Calculated properties

| compound | case | method | remark | isotropic ¹⁷⁷Hf hyperfine coupling a [MHz] | axial ¹⁷⁷Hf hyperfine coupling b (A∥ = a + 2b) [MHz] |
|---|---|---|---|---|---|
| m-hafnium(IV) oxide | Zr–Ta complex (Zr_Hf–Ta_Hf), charge 0, spin 1/2, about C1 symmetry, nucleus: Hf with 7 O at 2.04 to 2.25 Å, 3.44 Å from the atom with the most spin | r²SCAN on HSE06 geometries | hardly checked against measurements for such a metal; the isotropic part lacks core polarization | 6.66 | 0.37 |